First-principles data

According to r²SCAN, Sr2ZnIn3 (space group Cm) has a K0 of 41 GPa.

According to r2SCAN+rVV10, BaCd2P2 (space group P-3m1) has a density-of-states mass of conduction electrons of 0.36 m0, a Nc at 300 K of 5.4e+18 cm^-3, a spacing of the two lowest CBs of 0.04 eV, a hole effective mass mh* of 0.41 m0, a valence-band density-of-states effective mass of 0.81 m0 and a NV (300 K) of 1.8e+19 cm^-3.